1. Ga<sub>3</sub>Al<sub>5</sub>Sb<sub>7</sub>As [P1, no. 1]: HSE (remark: doubtful: it includes the strain energy of another functional's geometry) formation energy referenced to the Cm phases of Ga<sub>3</sub>Al<sub>5</sub>Sb<sub>8</sub> and Ga<sub>3</sub>Al<sub>5</sub>As<sub>8</sub> 15.21 meV per atom